Ga₅N₂As₃ (space group No. 160), at 3 GPa
functional: DFT-r2SCAN
remark: without LO-TO splitting
top zone-centre optical mode: 641 cm⁻¹

alpha-anhydrous magnesium sulfate
functional: DFT (LDA)
polycrystalline shear modulus in the Voigt-Reuss-Hill approximation: 58.45 GPa
Young's modulus E in the Hill approximation: 142.4 GPa
Poisson's ratio (Voigt–Reuss–Hill average): 0.218
longitudinal wave speed cL in a polycrystal: 7.162 km/s
shear sound speed (polycrystalline): 4.300 km/s

Au3Ag2In (space group P-6m2), +2.25% shear strain between [11-20] and [0001]
functional: BEEF-vdW
N(E) within ~0.2 eV of EF: 0.292 states/eV per atom
total energy per atom referenced to zero strain: 0.708 meV atom⁻¹
τ: 0.466 GPa

Au₄Nb (space group No. 87), -2.4% uniaxial strain along [001]
functional: DFT-HSE06
volume per atom: 17.2 Å^3/atom

HfNb3P2 (space group I4mm)
functional: DFT-r2SCAN
E_f: -0.87 eV per atom

Rh₄As₄SO₃ (space group No. 8)
functional: DFT-PBEsol
E_f: -0.73 eV per atom

SrZnO2 (space group R-3m)
functional: DFT-PBEsol
electron band mass: 0.52 m₀

Al4PAs2Sb (space group R3m)
functional: DFT-r2SCAN
hole effective mass (harmonic mean over directions): 0.284 m₀